Computed values

When hexagonal Rb5NaSe3 (space group P-62m) is calculated with vdW-DF-cx, the enthalpy of formation is -1.08 eV per atom.
When SnGeCO (space group P3m1) is calculated with DFT-r2SCAN, the enthalpy of formation is 0.15 eV per atom.